intermediate formed when H2O2 oxidizes the Ga-As bond of the GaAs model cluster Ga(OH)2(H2O)-AsH2 in water, 3 further explicit waters, etchant at 1 mol/L, multistep oxidation; at this point: with the bond whole and a new group other than water on the metal | ωB97M-V/SMD//B3LYP-D4 | WBI(Ga–As_leaving) 0.98 | central Ga atomic charge (IAO) 1.04 e | IAO charge on the leaving As -0.11 e